Calculated properties

Ba₂AlNbO₆ (#225) by r²SCAN => lowest q = 0 optical phonon frequency ν_opt (minus sign if imaginary) 139.9 cm^-1
SnSi₅C₆ (#157) by PET-MAD-S 1.6 (machine-learned potential) => cell volume per atom 11.2 Å³ per atom